Calculated properties

rhombohedral boron nitride, (0001) biaxial strain, ε = -1%; DFT-LDA; strain energy per atom: 7.033 meV per atom; average in-plane stress (σ$_{xx}$ + σ$_{yy}$)/2 (tensile > 0): -12.31 GPa
Be4 Hg1 S5 [I$\bar{4}$m2], -3% [110] uniaxial strain; PET-OMAD-S+D3(BJ) (machine-learned potential); strain energy per atom: 3.725 meV per atom; uniaxial stress (tension positive): -2.481 GPa
Ba3 Lu4 O9 [R32], under +5.4% shear between [11$\bar{2}$0] and [1$\bar{1}$00]; r2SCAN meta-GGA; strain energy per atom: 9.136 meV per atom; stress in shear: 3.351 GPa
Cs1 F6 Li1 Zn1 [P312], under +3% shear between [11$\bar{2}$0] and [1$\bar{1}$00]; HSE06 hybrid DFT; strain energy per atom: -26.19 meV per atom; stress in shear: -0.264 GPa